First-principles data

## BaRhF₆ (R-3)
DFT (r2SCAN) results
cell volume per atom: 16 Å³ per atom

## CaPdSn (P-62m)
DFT (r2SCAN) results
width of the hyperbolic frequency range: 0.00 eV
avg. Im ε_inter for λ from 800 to 2500 nm: 31

## Ba₃SrTa₂O₉ (P6₃/mmc)
r²SCAN shifted to the HSE06 gap results
lowest photon energy with direct absorption coefficient α_dir ≥ 1 μm⁻¹: 5.70 eV
calculated offset of the absorption onset above the band gap: 0.22 eV
lowest photon energy with direct absorption coefficient α_dir ≥ 10 μm⁻¹: 6.27 eV
direct-transition absorption coefficient α(589 nm): 0.00 per μm
ideal PCE at 0.5 μm absorber thickness (direct transitions only): 0.0 %

## Ni4Cu (Immm)
DFT (r2SCAN) results
net magnetic moment μ: 0.5 μB per atom